First-principles data

At the DFT (PBEsol) level, SrLaAgSe3 (Cmcm) (remark: without LO-TO splitting) shows a top optical phonon of 177 cm⁻¹.
According to r2SCAN meta-GGA, TlPF6 (R-3m) (+0.8% (0001) biaxial strain) (remark: without LO-TO splitting) has a top optical phonon of 796 cm⁻¹.